Computed values

Sn3Si2 [Imm2, No. 44]; SevenNet-l3i5 (machine-learned potential) (remark: without LO-TO splitting); maximum zone-center phonon frequency (no LO-TO splitting): 403 cm⁻¹
GaNiLa2 [P4/mmm, No. 123]; PBEsol (remark: without LO-TO splitting); maximum zone-center phonon frequency (no LO-TO splitting): 130 cm⁻¹